[r²SCAN+rVV10] TlC4Cl (space group P1, no. 1): density = 4.63 g/cm³, energy above competing phases = 64 meV/atom, cohesive energy = 6.09 eV/atom
[r²SCAN+U] Co2Ge3O8 (space group R-3m, no. 166): volume = 10.7 Å³ per atom